Computed values

gaseous silane (SiH4), Si atom (bonded to 4 H), isolated-molecule calculation
functional: r2SCAN+rVV10
silicon–hydrogen bond length: 1.48 Å

beta-carborundum, Zr_C center, neutral, off-site Zr, vacancy–interstitial-like, defect concentration 1×10²⁰ cm⁻³
functional: PBEsol (partly with r2SCAN force constants) + T-matrix and Boltzmann transport
remark: the same calculation in r2SCAN missed its lab check; may not be converged in the phonon mesh; from a small supercell, whose images affect the defect strongly
lattice contribution to thermal conductivity at 300 K including boundary scattering with Lb = 20 nm: 24.7 W/mK
lattice contribution to thermal conductivity at 300 K including boundary scattering with Lb = 100 nm: 45.3 W/mK
lattice contribution to thermal conductivity at 300 K including boundary scattering with Lb = 1000 nm: 63.7 W/mK

amorphous SiO2 of ordinary density, built by bond switching, one H2O molecule, at one cell's lowest site, centred 2.62 Å from the nearest atom of the undisturbed glass, closest contact H to O 2.00 Å
functional: PBE0-D3(BJ) on r2SCAN+rVV10 geometries
remark: not checked against measurements; the glass is a bond-switching model
ΔE_sol (free gas → dissolved state, negative if exothermic): -0.44 eV

fcc Ir(111) / 6 atomic planes of Ta-terminated anti-CdI2-type Ta2N(0001) / fcc Ir(111) junction, layers named in order from the bottom, domain matching 9:7:9 in surface cells, strain within 0.2%, close-packed rows offset in azimuth by 19° then 19° relative to the preceding layer, two leads crystallographically aligned
functional: r2SCAN
remark: an idealized interface
Bader charge per area on the lower Ir (positive = electron loss): -7.4 e/nm²
electrons lost per unit area by the Ta2N (Bader analysis, negative if gained): 14.8 e/nm²
net Bader charge per unit area of the upper Ir: -7.4 e/nm²

orthorhombic titanium disilicide [Cmcm, #63], interstitial H (H_i) diffusion, along [010], the slowest diffusion direction, tunneling neglected
functional: PBEsol + harmonic transition-state theory on rescaled r2SCAN geometries and vibrations
remark: not checked against measurements; most of the impurity would be trapped at vacancies, so a measured diffusivity would be lower
log₁₀[D(100 °C)/(m² s⁻¹)]: -16.7
log₁₀[D(400 °C)/(m² s⁻¹)]: -11.6
log₁₀[D(800 °C)/(m² s⁻¹)]: -9.3
apparent activation energy of the diffusion coefficient at 400 °C: 0.85 eV
log₁₀[D₀/(m² s⁻¹)] at 400 °C: -5.2

fluorite-type cobalt disilicide [Fm-3m, #225], Cd_Co center
functional: r2SCAN
remark: not checked against measurements
elastic dipole P, with Pij = P δij (positive for expansion of the host): 19.7 eV

second transition state in the aqueous cleavage of the Zn-O bond of Zn(OH)(H2O)2-OGa(OH)2(H2O) (a cluster model of an oxide of In, Ga, Zn or Sn, such as IGZO or ITO) by H2O2 (keeping its O-O bond), 3 further explicit waters, etchant at 1 mol/L, a path on which the metal first binds the new group; at this point: Zn-O breaks
functional: B3LYP-D4/C-PCM
Zn–O(leaving group) distance: 2.837 Å
unsigned wavenumber of the imaginary mode: 65 cm⁻¹

clean (110) facet of W, reaction MoOCl4 → MoOCl3* + Cl* at a full inhibitor layer of aniline (bound by aniline → C6H6N* + ½ H2; 2.0 per nm²), less one molecule per cell,, 1.48 nm² surface unit cell
functional: optB88-vdW//r2SCAN+rVV10
remark: not checked against measurements
transition-state energy relative to the separated reactants: -6.03 eV
activation energy from the adsorbed state: 0.15 eV
energy of the adsorbed products relative to the separated reactants: -6.58 eV

the reaction Rh(acac)3* → Rh(CH3C(O)CHC(CH2)O)(acac)2* + H* on Rh(111) precovered with 5.1 O per nm², 1.57 nm² cell, acac: acetylacetonate
functional: optB88-vdW//rev-vdW-DF2
remark: the same calculation in rev-vdW-DF2 missed its lab check on clean surfaces' barriers
forward activation barrier from the adsorbed reactant: 0.48 eV
transition-state energy relative to that on the clean surface, both referenced to the gas phase: 0.75 eV

reaction Al(Me-amd)* → Al* + Me-amd* on Al/Co-terminated CoAl(110), Me-amd: N,N'-dimethylacetamidinate
functional: harmonic transition-state theory on rev-vdW-DF2
remark: this method missed its lab check on barriers; a much lower path may exist; DFT didn't follow the whole path
log10(kf/s⁻¹) at 200 °C: -4.2
log10(kf/s⁻¹) at 300 °C: -1.6
log10(kf/s⁻¹) at 400 °C: 0.1
log10 of the backward rate constant in site⁻¹ s⁻¹ at 300 °C and unit coverages: 5.7

diamond cubic elemental silicon, Y_i center, spin-3/2 center with charge 0 and near-Td symmetry
functional: PBEsol on HSE06 geometries
remark: the ground state is unsure; probably depends on the cell's size
total spin-up minus spin-down population of the Si atoms: 2.70 electrons
total spin-up minus spin-down population of the Y atoms: 0.30 electrons

MoO(NH3)Cl4(ad) → MoO(HCl)(NH2)Cl3(ad) step on the Mo/N termination of β-Mo2N(001)
functional: harmonic transition-state theory on rev-vdW-DF2
remark: this method missed its lab check on barriers
log10(kf/s⁻¹) at 200 °C: -5.2
log10(kf/s⁻¹) at 300 °C: -2.4
log10(kf/s⁻¹) at 400 °C: -0.3